r2SCAN ΔSCF predicts that an O atom (neighbours In at 2.03 Å (which has 5 O), In at 2.03 Å (6 O), In at 2.12 Å (5 O); 3.04 Å from the defect) at interstitial H (charge -1; as H on metal; nearest metals In at 1.7 Å, Zn at 2.2 Å, Ga at 3.0 Å, In at 3.1 Å and In at 3.5 Å) in a-InGaZnO (In:Ga:Zn = 10:1:1) (remark: not checked against measurements; a learned potential made the glass; usually not the lowest form at this charge; includes a lasting rearrangement of the glass; without the cell's charged background, about 0.2 eV higher per unit of positive charge) has a core-electron binding energy shift ΔCEBE of O 1s from the O mean in the defect-free film of -0.43 eV.
HSE06 ΔSCF predicts that an O atom (bonded to 2 Hf at 2.00 to 2.26 Å and 2 Zr at 2.22 to 2.28 Å; 3.2 Å from the defect's centre; 2.4 Å into the orthorhombic Hf0.5Zr0.5O2 from the interface) at an O vacancy with added F (charge +1; 0.4 Å into the orthorhombic Hf0.5Zr0.5O2 from the interface) in a stack of orthorhombic Hf0.5Zr0.5O2(100)/amorphous SiO2 stack (remark: atoms' shifts narrowly missed their lab check; one small model of the interface; the alloy is an ordered stand-in) has an O 1s core-level shift from the average line within undefected orthorhombic-phase Hf0.5Zr0.5O2 of 0.72 eV.